Simulation summary

rev-vdW-DF2 run on ScSBr (space group Pmmn) finished: density = 3.44 g/cc
Our DFT code (r²SCAN) run on WS2 incorporating 25% MoS2 and 10^20.62 tantalum atoms per cm³, grown at 1100 °C with anion share 1 under a hydrogen pressure of 10^−4 bar and subsequently heat-treated at 675 °C (remark: hydrogen from H2 or its compound with the anion, whichever gives it the lower chemical potential; in holes, at the solubility limit) finished: common logarithm of the doping limit per cubic centimetre = 20.61
VASP (PBEsol) run on SnSe:Li ([Li] = 10^19.75 cm⁻³, growth temperature 500 °C, anion share 1) finished: log10 of the hole concentration in cm⁻³ = 20.16, acceptor ionization energy = 0.00087 eV, common logarithm of the solubility per cubic centimeter = 20.44, supersaturation of the dopant = -0.186 eV
DFT-HSE06 run on rutile SnO2 finished: computed band-gap energy = 2.84 eV [experiment: band gap 3.62 eV (300 K)]
DFT-r2SCAN run on Li2GeO3 (space group Cmc21) finished: hydrogenic donor binding energy = 243.79 meV, hydrogenic donor radius = 4.8 Å, static permittivity ε_s in the screened Coulomb potential of a point charge = 6.4
DFT-r2SCAN run on KBICl3 (space group P21) finished: stabilisation energy of the self-trapped hole relative to the delocalised hole = 1.16 eV, self-trapped hole level depth = 2.56 eV
DFT-r2SCAN run on Ti2HgN (space group P6_3/mmc) finished: volume per atom = 14.2 Å³/atom
DFT-r2SCAN run on Ni7Cd2B7 (space group Imma) finished: density = 7.66 g/cc, decomposition energy (negative if stable) = 34 meV atom⁻¹, cohesive energy = 5.06 eV atom⁻¹, total density of states (TDOS) at E_F = 0.29 per eV per atom